Calculated properties

argutite (GeO2), point defect Pd(i), best-case growth conditions for incorporation, μ_Pd = 0 eV with the elemental standard state as zero by r²SCAN with HSE06 band edges (remark: a lower state may be missing; not checked against measurements) => formation energy with Fermi level at valence band top (charge +2) 2.04 eV, formation energy with Fermi level at valence band top (charge +1) 4.59 eV, formation energy with Fermi level at valence band top (charge 0) 7.57 eV, formation energy with Fermi level in mid gap 5.80 eV
non-crystalline In–Ga–Zn oxide with [In]:[Ga]:[Zn] = 2:3:1, O atom (neighbours Ga at 1.83 Å (which has 5 O), In at 2.04 Å (5 O), In at 2.18 Å (6 O)), defect-free, melt-quenched sample 5, broadened by 1 eV, energy scale aligned to the experimental peak of ZnO by r²SCAN with a full core hole (remark: not checked against measurements; a learned potential made the glass) => peak cross-section of the O K-edge absorption (1st of 4 peaks) 0.79 Mb, peak cross-section of the O K-edge absorption (2nd of 4 peaks) 1.00 Mb, peak cross-section of the O K-edge absorption (3rd of 4 peaks) 0.66 Mb, peak cross-section of the O K-edge absorption (4th of 4 peaks) 0.43 Mb
H_fcc/Ru(0001) at θ_H = 1, N atom (in C11H24HfN3, which has no bond to the surface; bonded to 2 C and Hf; one of 2 alike) of reacted HfCp(NMe2)3 (turned into C11H24HfN3 (with H from the slab, with no bond to the surface)), adsorption density 0.99 nm⁻² by RPBE ΔSCF on r²SCAN+rVV10 geometries (remark: not checked against measurements; other products may be lower; the hole is probably overscreened in this small cell; a charge-transfer final state, so the main line may lie higher) => core-level N 1s binding-energy shift (relative to N bonded to 2 C and Hf in gaseous HfCp(NMe2)3, a mean over 3 such atoms, after adding the adsorbate-free surface's work function) 1.22 eV
hydroxylated monoclinic HfO2(001), with 7.6 bridging OH per nm², then modified (OH replaced by Cl: 1.9 per nm²), recoil ejection of HfCl from the surface, HfCl with 5 Hf-O bonds to the surface given 20.37 eV of translational energy straight out along the normal, its Hf starting 2.25 Å under the highest atom, single run in a 1.06 nm² cell at 0 K by r²SCAN molecular dynamics (remark: may be off, as the trajectory didn't conserve energy well) => angle of its flight from the normal (as the HfClO(OH) comes clear) 26 degrees, kinetic energy of its lateral motion (as the HfClO(OH) comes clear) 0.69 eV, kinetic energy of its rotation and vibration (as the HfClO(OH) comes clear) 1.28 eV, kinetic energy of the slab (as the HfClO(OH) comes clear) 3.33 eV, largest displacement in the slab (as the HfClO(OH) comes clear) 3.38 Å
amorphous indium-zinc oxide (1:2 In:Zn), In atom (bonded to 5 O; 3.10 Å from the defect) at an O vacancy with one H 2.4 Å away (charge -1; as H on metal; the missing O was bonded to 2 In and 2 Zn; the metals nearest to the vacant site are In at 1.8 Å, Zn at 2.2 Å, In at 2.4 Å, Zn at 2.4 Å and Zn at 3.5 Å) by r2SCAN (remark: such values missed their lab check, which had only other elements; a learned potential made the glass; it may ionize in a larger cell; metals trap two of the electrons, and in HSE06 such forms are almost never as stable as charge +1) => quadrupole coupling C_Q of ¹¹⁵In -149 MHz, field-gradient asymmetry η 0.35
c-BN, point defect Br(N) by DD-RSH-CAM => zero phonon line (hole capture at charge +1) 5.09 eV, relaxation energy (hole capture at charge +1) 1.09 eV, mean phonon energy (hole capture at charge +1) 110 meV, lower bound on the Huang Rhys factor (hole capture at charge +1) 9.9, classical barrier to nonradiative capture (hole capture at charge +1) 3.68 eV, emission peak if radiative (hole capture at charge +1) 4.00 eV
adsorbed HCOOH splitting into adsorbed HCO and OH on Ir(211) predosed with 1.6 (Cp) per nm², cell cross-section 1.82 nm^2 by optB88-vdW//rev-vdW-DF2 (remark: the same calculation in rev-vdW-DF2 missed its lab check on clean surfaces' barriers; the clean surface's cell may differ in width) => energy of the transition state less that on the clean surface, both relative to the gas -0.02 eV
bare α-quartz SiO2(0001) reconstructed into surface Si–O–Si bridges, etch step (*O)SiF3 + Cl2(g) → *OCl + SiClF3(g) (Cl2 breaking the last Si-O back bond; once the site has reacted with 3 HF), supercell cross-section 1.44 nm² by HSE06-D3(BJ)//r²SCAN+rVV10 (remark: one edge is a state of the slab's back) => calculated gap of the thin slab with its surface states (before the step) 7.43 eV, highest occupied level of the slab (before the step, relative to vacuum) -9.52 eV, lowest unoccupied level of the slab (before the step, relative to vacuum) -2.09 eV, calculated gap of the thin slab with its surface states (at the transition state) 4.60 eV, calculated gap of the thin slab with its surface states (after the step, with any gaseous product gone) 5.54 eV, highest occupied level of the slab (after the step, with any gaseous product gone, relative to vacuum) -8.55 eV
bare RuO2(110), ordered monolayer of the carboxylic acid C19H38O2 (R-COOH → RCOO* + H*, R = octadecyl, H* on a surface anion), 2.55 molecules per nm², 1 per cell by BEEF-vdW on rev-vdW-DF2 geometries (remark: this kind of calculation missed its lab check; r2SCAN+rVV10's magnetism here may be an artefact; such changes were mostly too negative; without spin, though the layer may be magnetic) => change in work function on coating -0.88 eV
non-crystalline In–Ga–Zn oxide with [In]:[Ga]:[Zn] = 5:1:6, O atom (of those within 4 Å) whose 1s level changes most at an O vacancy (charge 0) by r²SCAN with a full core hole (remark: such values missed their lab check; a learned potential made the glass; some sites may ionize in a larger cell; some sites include a lasting rearrangement of the glass) => onset of the O K-edge absorption (where the cross-section reaches 0.25 Mb, with 1 eV broadening, calibrated to ZnO's measured peak, mean over 26 sites) 531.66 eV, onset of the O K-edge absorption (where the cross-section reaches 0.25 Mb, with 1 eV broadening, calibrated to ZnO's measured peak, lowest of 26 sites) 530.87 eV, onset of the O K-edge absorption (where the cross-section reaches 0.25 Mb, with 1 eV broadening, calibrated to ZnO's measured peak, highest of 26 sites) 532.59 eV, scatter (1σ) of the onset of the O K-edge absorption (over 26 sites) 0.51 eV, onset of the O K-edge absorption (where the cross-section reaches 0.25 Mb, with 1 eV broadening, calibrated to ZnO's measured peak, mean over the 3 sites where it's bonded to 1 Ga and 3 Zn) 532.37 eV, onset of the O K-edge absorption (where the cross-section reaches 0.25 Mb, with 1 eV broadening, calibrated to ZnO's measured peak, mean over the 3 sites where it's bonded to 2 In, 1 Ga and 1 Zn) 531.55 eV
the reactant complex of the gas-phase abstraction Sc(N(CH3)2)3 + CH3 → Sc(CH3NCH2)(N(CH3)2)2 + CH4, doublet by r²SCAN-D4//ωB97X-D3(BJ) (remark: not checked against measurements) => enthalpy at 298 K relative to the separated reactants -84.0 kJ/mol
Mo(110) with 3.6 Cl per nm² on its terrace, etch step *MoCl + *Cl → MoCl2(g) (the Mo is an adatom, and takes Cl from the terrace), 1.12 nm² cell by RPBE//r²SCAN+rVV10 (remark: not checked against measurements; a higher saddle may lie on the way) => activation barrier 0.26 eV, reverse barrier (from the adsorbed products) 0.60 eV
aqueous oxidation of the Si-As bond of SiH2(OH)-AsH2 (a cluster model of arsenic-doped silicon) by H2O2 with F⁻, 1 mol dm⁻³ preassociated etchant, 3 further water molecules treated explicitly, oxidation in more than one elementary step by PBE0-D3(BJ)/SMD//B3LYP-D4 (remark: this method missed its lab check) => Gibbs energy of the reactant complex relative to the separated reactants (25 °C) 6.4 kJ/mol, Gibbs energy of the first transition state relative to the separated reactants (Si-F forms, 25 °C) 45.0 kJ/mol, Gibbs energy of the first intermediate relative to the separated reactants (adduct, 25 °C) 17.3 kJ/mol, Gibbs energy of the second transition state relative to the separated reactants (Si-As breaks, 25 °C) 23.3 kJ/mol, Gibbs energy of the second intermediate relative to the separated reactants (with the bond broken and a new group on the center, 25 °C) 15.8 kJ/mol, Gibbs energy of the third transition state relative to the separated reactants (As-O forms, O-O breaks and 2 H transfers, 25 °C) 65.5 kJ/mol
reaction SiF* → F* + Si* on Si-terminated tetragonal WSi2(112) precovered with 12.1 O per nm², cell cross-section 1.24 nm^2 by r²SCAN+rVV10//rev-vdW-DF2 (remark: the same calculation in rev-vdW-DF2 missed its lab check on clean surfaces' barriers; the surface itself rearranges; the layer rearranges into a higher form than its reference, and a lower one may exist; an adsorbed state may be short-lived; may include a further rebuilding of the surface) => activation barrier from the adsorbed reactant 0.62 eV
Al1 In1 P2 (P-4m2), point defect Ta(Al) by G₀W₀@r²SCAN + r²SCAN relaxation energies (remark: spin-orbit coupling matters here, and is left out; less sure for a partly filled d or f shell; not converged with the cell's size; not checked against measurements) => transition level above valence band (+2/+1) 0.74 eV
reaction Al(N(CH3)2)* → Al* + N(CH3)2* on Al/Cu-terminated η2-CuAl(001) (axes b < c < a) by optB88-vdW//rev-vdW-DF2 (remark: this method puts whole depositions too far uphill) => reaction energy (each species adsorbed separately) 0.19 eV
zinc-blende SiGe, point defect Mn(i), an ordered alloy, charge +2, spin 5/2, about Td symmetry, nucleus: Ge with 4 Si at 2.40 to 2.47 Å and 1 Mn at 2.83 Å, 2.83 Å from the atom with the most spin, mean of 6 alike by HSE06 (remark: the isotropic part lacks core polarization) => principal ⁷³Ge hyperfine value (smallest in size) -1.48 MHz, principal ⁷³Ge hyperfine value (middle in size) -1.56 MHz, principal ⁷³Ge hyperfine value (largest in size) -3.04 MHz
non-crystalline In–Ga–Zn oxide with [In]:[Ga]:[Zn] = 3:1:2, In atom (neighbours O at 2.08, 2.17, 2.18, 2.24 and 2.26 Å; H at 1.96 Å; nearest metal In at 3.16 Å; 1.96 Å from the defect) at an O vacancy holding two H (charge +2; as one H on metal and a hydroxyl; the missing O was bonded to 4 In; nearest metals In at 2.1 Å, In at 2.3 Å, In at 2.3 Å, In at 2.6 Å and Ga at 3.5 Å) by HSE06 on r²SCAN geometries (remark: such values missed their lab check, which had only other elements; a learned potential made the glass) => quadrupole coupling C_Q of ¹¹⁵In 222 MHz, field-gradient asymmetry η 0.39
homogeneous gas-phase protolytic reaction between B(CH3)(OCH3)2 and CH3OH producing B(OCH3)3 and CH4 by transition-state theory with Eckart tunneling on ωB97M-V//ωB97X-D3(BJ) (remark: this method missed its lab check on rates) => log10 of the reaction probability per collision (100 °C, high-pressure limit) -24.3, log10 of the reaction probability per collision (200 °C, high-pressure limit) -20.5, log10 of the reaction probability per collision (300 °C, high-pressure limit) -17.9, log10 of the reaction probability per collision (400 °C, high-pressure limit) -16.1
entrance-channel complex of the gas-phase MoOF4 + Al(C2H5)3 → MoO(C2H5)F3 + Al(C2H5)2F exchange reaction, singlet spin state by PW6B95-D3(BJ)//ωB97X-D3(BJ) (remark: not checked against measurements) => enthalpy at 298 K relative to the separated reactants -42.4 kJ/mol
hydroxyl-covered (0001) face of alpha-Al2O3 with 15.3 bridged OH groups/nm², band of the O-H stretch of hydrogen-bonded OH bonded to two Al and Ti (the higher in wavenumber of 2 such; one mode per cell) at the reacting site after the step O-SiMe3* + TiCl4 → O-TiCl3* + SiMe3Cl (earlier: SiMe3(NMe2) binds at O-H and loses NMe2 as HNMe2), supercell cross-section 1.4 nm² by PBEsol (remark: such values missed their lab check in r2SCAN+rVV10; the product may have lower forms) => harmonic wavenumber 3229 cm-1
substitutional N on the O site near the interface of SiO2 on the polar faces of Al0.25Ga0.75N, 5.6 Å into a-SiO2 from interface 1, where SiO2 meets the metal-polar (0001) face of Al0.25Ga0.75N, site with 2 bonds to Si by HSE06 (remark: one site in one model; this method missed its lab check) => isotropic N-14 hyperfine coupling of the atom with the most spin (charge state +1) 30.7 MHz
the reaction SiHCl3* → SiCl3* + H* on Si-terminated NbSi2(10-12) precovered with 16.3 F per nm², 1.53 nm² cell by rev-vdW-DF2 (remark: the layer has a lower arrangement that the search missed; the barrier may be too high, as the path starts above the reactants' lowest state; the surface itself rearranges; the layer rearranges into a higher form than its reference, and a lower one may exist; may include a further rebuilding of the surface) => Si-H distance in the transition state (breaking bond) 2.15 Å, magnitude of the transition state's imaginary frequency (rigid slab) 780 cm-1, net Bader charge on the adsorbate in the transition state -0.15 e, zero-point correction to the forward barrier -0.10 eV
antipolar o-Hf0.5Zr0.5O2 (100) film (Pbca, freestanding, 6 cation layers thick), indices based on a 10.0 × 5.2 × 5.1 Å unit cell, alternating Hf/Zr layers, 2 substitution(s) of 2 F for one O per 27 Å² on each side by r²SCAN+rVV10 (remark: not checked against measurements; the bare film is only metastable) => energy change from the bare film (per O replaced by 2 F, taking up HF and giving off H2O, negative if favorable) -2.676 eV, change in ionisation energy from the bare film (from the bulk band edge, mean of both faces) 0.13 eV
non-crystalline In–Ga–Zn oxide with [In]:[Ga]:[Zn] = 2:1:1, Ga atom (bonded to 5 O; 2.57 Å from the defect) at interstitial H (charge +1; as a hydroxyl; nearest metals Ga at 2.4 Å, Ga at 2.6 Å, Ga at 2.8 Å, In at 3.1 Å and Zn at 3.1 Å) by r2SCAN (remark: not checked against measurements; a learned potential made the glass; without the cell's charged background, about 0.2 eV higher per unit of positive charge; with the core hole its sign may differ) => initial-state Ga 1s binding-energy shift (relative to its element's mean in the defect-free film) 0.14 eV, initial-state Ga 1s binding-energy shift (relative to the same atom without the defect) 0.01 eV
non-crystalline In–Ga–Zn oxide with [In]:[Ga]:[Zn] = 3:2:1, O atom (bonded to 4 In and 1 Zn at 2.20 to 2.40 Å), defect-free quenched configuration #3 by r2SCAN (remark: such values missed their lab check; a learned potential made the glass) => quadrupole coupling C_Q of ¹⁷O -1.73 MHz, field-gradient asymmetry η 0.28
Pb-substituted perovskite BaTiO3 (4 Pb on Ba sites per 8 formula units), one stress-free quasi-random supercell, space group: P42mc, pseudocubic axes: a ≤ b ≤ c, single domain, temperature: 0 K, strain: fixed by PBEsol (remark: the same calculation in r2SCAN+rVV10 missed its lab check; the cell is polar, so this may be a frozen ferroelectric's response) => mean static permittivity 133, static permittivity along a 185, static permittivity along b 185, static permittivity along c 28.8
amorphous In-Ga-Zn oxide (In:Ga:Zn = 10:1:1), O atom (bonded to 3 In and 1 Zn; 2.72 Å from the defect) at an O vacancy (charge +2; the missing O was bonded to 2 In and 1 Zn; nearest metals Zn at 1.7 Å, In at 2.5 Å, In at 2.6 Å, In at 3.4 Å and In at 3.5 Å) by LAK on r²SCAN geometries (remark: such values missed their lab check; a learned potential made the glass) => quadrupole coupling C_Q of ¹⁷O -3.58 MHz
nickel atom replacing rhodium at the Σ3 [1-10](112) symmetric tilt grain boundary in RhAl of CsCl type, areal solute density 1/0.87 nm⁻² by RPBE (remark: not checked against measurements) => Rice-Wang change in the work of separation per solute atom (negative if embrittling) (solute at its most stable site on either fracture surface) -0.15 eV
amorphous indium-zinc oxide (1:3 In:Zn), O atom (bonded to 1 In and 3 Zn; 3.31 Å from the defect) at an O vacancy holding one H (charge +1; as H on metal; the missing O was bonded to 1 In and 3 Zn; nearest metals Zn at 1.8 Å, In at 2.1 Å, Zn at 2.5 Å, Zn at 2.6 Å and Zn at 2.9 Å) by LAK on r²SCAN geometries (remark: such values missed their lab check; a learned potential made the glass) => quadrupole coupling C_Q of ¹⁷O -0.81 MHz
AlN (wurtzite), Y content 8.33% of cation sites, +1% biaxially strained (0001) film, disorder represented by a single Al44Y4N48 SQS, concerted polarization flip through the flat-layered hexagonal structure by HSE06 on r²SCAN+rVV10 geometries => calculated band gap (at the transition state) 3.82 eV
Ti(CH3)2* → Ti(CH3)* + CH3* on the Si-terminated C49-TiSi2(021) surface (a < c < b) by harmonic transition-state theory on r²SCAN+rVV10//rev-vdW-DF2 (remark: the same calculation in rev-vdW-DF2 missed its lab check on barriers) => log10 of the backward rate constant in s⁻¹ (300 °C, per site at unit coverages) 6.6